Computed values

PbKF2Br (Cmcm, #63), (110) surface plane, 10.8 Å film by DFT-HSE06 → conduction band minimum below the vacuum level 1.09 eV
WC-type MoP by DFT (LDA) → DOS within ~0.4 eV of EF 0.422 states/eV per atom